DFT results

At the r2SCAN meta-GGA level, Hf5Ge3Si (space group P6_3/mcm, #193) shows a modulus of rigidity (G) of 94 GPa and a tensile modulus of 230 GPa.
At the r2SCAN meta-GGA level, TaGeSi (space group P6_122, #178) shows a modulus of rigidity (G) of 135 GPa and a tensile modulus of 324 GPa.